DFT results

PBEsol+DMFT predicts that AgMnTiS₄ in No. 74 (biaxially strained by -1.5% in the (001) plane) has a theoretical band gap of 0.00 eV. r2SCAN+rVV10 predicts that SnSeHBr in No. 160 has a theoretical band gap of 0.00 eV. HISS predicts that Mn2MoN in R3m has a theoretical band gap of 0.00 eV. hybrid DFT (HSE06) predicts that InTe2 in P-3m1 (-0.5% biaxial strain in the (10-10) plane) has a theoretical band gap of 0.00 eV. HSE06+D3(BJ) predicts that C6H6O7 in P212121 has a theoretical band gap of 6.29 eV. HISS predicts that Y₃LuTe₂SeS in No. 6 has a theoretical band gap of 0.00 eV. DFT (r2SCAN) predicts that LaIn₂BiSe₄ in No. 10 (biaxially strained by +1.2% in the (010) plane) has a theoretical band gap of 0.33 eV. hybrid DFT (HSE06) predicts that GaB₃N₂As₂ in No. 187 (lattice fixed to that of AlB₃N₂As₂) has a theoretical band gap of 0.00 eV. hybrid DFT (HSE06) predicts that Sr₂Au₆In in No. 225 (pressure: 2 GPa) has a theoretical band gap of 0.00 eV. hybrid DFT (HSE06) predicts that MnV5B8 in C2 (-0.5% biaxial strain in the (100) plane) has a theoretical band gap of 0.00 eV. TPSSh predicts that ordered In₀.₇₅Ga₀.₂₅S in No. 8 (biaxially strained by +2% in the (100) plane) has a theoretical band gap of 1.17 eV. WC predicts that TlSnSbBr₆ in No. 149 (-3.6% biaxial (0001) strain at constant perpendicular cell length) has a theoretical band gap of 1.70 eV.